Compound	Space group	System	Method	Remark	Result
TiMoCN	P3	neutral N vacancy, 36-atom cell, from the pure elements	r2SCAN+SOC	doubtful: it includes the strain energy of another functional's geometry	defect formation enthalpy ΔHf 2.12 eV
Y₃PtAl₃Si₂	P6̄2m, hexagonal	(101̄0)-oriented surface, 11.8 Å film	r²SCAN	-	γ_surf 1.19 J m⁻²
La₄YSe₅	I4/mmm, tetragonal	P(Se) (next to 6 La), 1 in 25	LDA	doubtful: it includes the strain energy of another functional's geometry	substitution energy 0.47 eV
Cr2Ag2SbS6	C2/m	(010) surface, 16.1 Å film	HSE06	-	calculated bandgap 0.78 eV
SrCuRhSb2	P4/nmm	(100) surface, 6.8 Å film	PBEsol+DMFT	-	largest long-lived d-shell local moment in the paramagnetic state 0.085 Bohr magnetons; largest instantaneous d-shell moment m_inst 1.153 Bohr magnetons; quasiparticle mass enhancement 1/Z 1.051
In₅Ga₂P₂As₅	Cm, monoclinic	-	r²SCAN	-	unit cell dimension a 7.257 angstrom; unit cell dimension b 4.190 angstrom; unit-cell edge length c 24.12 angstrom
BaMg₂Si₂	I4/mmm, tetragonal	(100)-oriented surface, 9.2 Å film	HSEsol	doubtful: it includes the strain energy of another functional's geometry	γ_surf 0.98 J m⁻²
Ga₃Al₂N₂Sb₃	Cm, monoclinic	(010)-oriented surface, 3.8 Å film	r²SCAN	-	γ_surf 0.09 J m⁻²